{"formula": "clean W(110) surface", "case": "surface W atom (bonded to 10 W, and to 2 C and Ru of the adsorbate; level with the adsorbate-free surface's top heavy atom) beside intact adsorbed (2,4-dimethylpentadienyl)(ethylcyclopentadienyl)ruthenium, coverage 0.88 per nm²", "xc": "r2SCAN+rVV10", "remark": "partly dissociated, with a bond stretched by over 18%", "shortest bond length W-W [Å]": 2.67, "longest bond length W-W [Å]": 3.20, "shortest bond length W-C (to the adsorbate) [Å]": 2.20, "longest bond length W-C (to the adsorbate) [Å]": 2.56, "bond length W-Ru (to the adsorbate) [Å]": 2.93}